Calculated properties

* a-InGaZnO4 cooled at a rate of 270 × 10¹² K/s, hydroxyl's O at interstitial H (charge -1; with two electrons trapped on metals): r2SCAN ΔSCF (remark: a learned potential made the glass; without the cell's charged background, about 0.2 eV higher per unit of positive charge; some sites may ionize in a larger cell; some sites aren't minima in HSE06; most sites include a lasting rearrangement of the glass; most sites are probably less stable than at charge +1) site-averaged O 1s CLS (32 sites, site BE minus mean O BE in the defect-free film) 1.16 eV, O 1s core-level binding energy shift relative to the O average in the defect-free film (minimum over 32 sites) 0.00 eV, shift in O 1s core-electron binding energy (ΔCEBE) from the O average of the film without defects, maximum of 32 sites 2.09 eV, chemical shift of the O 1s binding energy with respect to its average in the defect-free film, averaged over the 3 O atoms bound to 2 Ga and 1 Zn 1.87 eV, O 1s core-level shift (CLS) averaged over the 4 sites with 2 In as bonded neighbours and referenced to the mean O binding energy in the defect-free film 0.33 eV, chemical shift of the O 1s binding energy with respect to its average in the defect-free film, averaged over the 5 O atoms bound to 2 In and 1 Zn 0.95 eV
* α-quartz silicon dioxide [P3_221], Fe substituting for Si, charge -2, spin 2, about C2 symmetry, nucleus: O with 2 Si at 1.61 to 1.65 Å, 4.35 Å from the atom with the most spin, mean of 2 alike: r2SCAN on HSE06 geometries (remark: in a test radical the isotropic part was over 25% off the all-electron value) a_iso(¹⁷O) -0.56 MHz, ¹⁷O axial hyperfine parameter b with A∥ = a + 2b -0.20 MHz